Simulation summary

* MgZn4O5 in C2/m, no. 12, element: O: harmonic phonons in HSE06 (as a correction to r2SCAN's) HSE06 rms displacement of O along one axis at 0 K 0.0552 angstrom, HSE06 rms displacement of O along one axis at 298 K 0.074 angstrom